Computed values

FeSe (space group #129), Sb at the Se position, 6.25% Sb by DFT (LDA) (remark: doubtful) → density of states within about 0.4 eV of the Fermi level 0.861 states/eV per atom
BCa$_{3}$N$_{3}$ (space group #123), (110) face, 10.1 Å film by PET-OMat-S (machine-learned potential) → surface energy 0.6 J/m²
rock-salt CNb, (001) face, 6.7 Å film by DFT-PBEsol → density of states within about 0.2 eV of the Fermi level 0.393 states/eV per atom
SnPb2Si3Ge6 (space group P31m), (10-10) surface, 12.4 Å film by DFT-r2SCAN → mean distance to the nearest neighbour 2.493 Å, distance between the film's outermost nuclei 12.01 Å, shortest distance between two atoms 2.353 Å
bismuthinite (Bi2S3) (space group Pnma) by DFT-HSE06 → calculated band gap 1.9 eV [experiment: band gap 1.3 eV (298 K)]
Al2PAs (space group P3m1) by DFT-PBEsol (remark: doubtful: it includes the strain energy of another functional's geometry) → formation energy -0.5 eV per atom
MoW$_{4}$ (space group #166) by DFT-PBEsol → lattice constant a 4.453 Å, lattice constant c 13.65 Å, density 17.67 g/cm³, mean distance to the nearest neighbour 2.727 Å, shortest distance between two atoms 2.727 Å
SnSi3 (space group Pmn21), (100) surface, 8.1 Å film, hydrogen-capped by DFT-PBEsol → surface energy relative to the bulk and H2 molecules 0.200 J/m²